Computed values

1. Si(100)-(2×1) surface with every surface dimer terminated by one F per atom, etch step (*Ge)2(*GeF)SiF + HF(g) → (*Ge)2SiF2 + *GeHF (HF breaking the Si-Ge dimer bond; Ge in place of three of the site's Si neighbours), 1.18 nm² supercell: transition-state theory on rev-vdW-DF2//r2SCAN+rVV10 (remark: r2SCAN+rVV10 missed its lab check on barriers) common logarithm of the reaction frequency per free site in s⁻¹ at 25 °C, gas supplied at 1 Torr -11.5, common logarithm of the reaction frequency per free site in s⁻¹ at 250 °C, gas supplied at 1 Torr -5.3, common logarithm of the reaction frequency per free site in s⁻¹ at 600 °C, gas supplied at 1 Torr -1.8, lg(k/s⁻¹) at 25 °C, reactant already adsorbed -7.1, lg(k/s⁻¹) at 250 °C, reactant already adsorbed 1.5, lg(k/s⁻¹) at 600 °C, reactant already adsorbed 6.1
2. (101)-oriented SiO2 in the alpha-cristobalite phase with 4.9 surface F atoms per nm², etch step (*O)3SiF + H2O(g) → (*O)2SiF(OH) + *OH (H2O breaking the Si-O back bond), cell area 1.63 nm²: transition-state theory on RPBE//r2SCAN+rVV10 (remark: r2SCAN+rVV10 missed its lab check on barriers) decadic logarithm of the barrier-crossing frequency per vacant site in s⁻¹ from the gas at 1 Torr and 25 °C -22.2, decadic logarithm of the barrier-crossing frequency per vacant site in s⁻¹ from the gas at 1 Torr and 250 °C -11.7, decadic logarithm of the barrier-crossing frequency per vacant site in s⁻¹ from the gas at 1 Torr and 600 °C -6.0